First-principles data

According to PBEsol on HSE06 geometries, the Mn-vacancy pair (MnGa–VN) in hexagonal GaN (charge +2, spin 3/2, about Cs symmetry, nucleus: Ga with 4 N at 1.93 to 1.99 Å, 3.17 Å from the atom with the most spin, mean of 2 alike) (remark: may be spin-contaminated; the isotropic part lacks core polarization) has an A_iso(⁶⁹Ga) of 25.0 MHz and a dipolar hyperfine coupling T(⁶⁹Ga) (A∥ = A_iso + 2T) of 1.87 MHz.